At the r2SCAN level, a Ga atom (bonded to 4 O; 3.89 Å from the defect) at an O vacancy holding two H (charge +2; as one H on metal and a hydroxyl; the missing O was bonded to 3 Ga; nearest metals Ga at 1.9 Å, Ga at 2.2 Å, Ga at 2.3 Å, In at 3.5 Å and Ga at 3.7 Å) in amorphous In-Ga oxide (In:Ga = 1:5) (remark: not checked against measurements; a learned potential made the glass; without the cell's charged background, about 0.2 eV higher per unit of positive charge; with the core hole its sign may differ) shows an initial-state Ga 1s core-level binding energy shift relative to the Ga average in the defect-free film of 0.33 eV and a ΔE_B(Ga 1s, initial state) with respect to the same site in the defect-free cell of 0.04 eV. According to r2SCAN, a Ga atom (with a share of the trapped electrons; neighbours O at 1.87, 1.97 and 1.98 Å; nearest metal Zn at 2.60 Å; 1.54 Å from the defect) at an O vacancy with one H 2.0 Å away (charge -1; as H on metal; the missing O was bonded to 2 Ga and 2 Zn; the metals nearest to the vacant site are Ga at 1.5 Å, Zn at 1.6 Å, Ga at 2.0 Å, Zn at 2.7 Å and Zn at 2.8 Å) in gallium zinc oxide (amorphous, 2 Ga per 1 Zn) (remark: not checked against measurements; a learned potential made the glass; metals trap two of the electrons; without the cell's charged background, about 0.2 eV higher per unit of positive charge; with the core hole its sign may differ) has an initial-state Ga 1s core-level binding energy shift relative to the Ga average in the defect-free film of -0.35 eV and a ΔE_B(Ga 1s, initial state) with respect to the same site in the defect-free cell of -0.25 eV.